Compound & Space group & System & Functional & Result \\
\hline
AgCrTe2 & R-3m & (11-20) surface, 5.9 Å film & MGGAC & WF 5.29 eV \\
SrAgVTe3 & P21/m & - & GGA-PBEsol & cell length a 7.899 Å; length of lattice vector b 4.189 Å; c lattice constant 9.812 Å; theoretical density 6.686 g cm⁻³; mean nearest-neighbour (NN) spacing 2.840 Å; conventional unit-cell parameter β 105.7 ° \\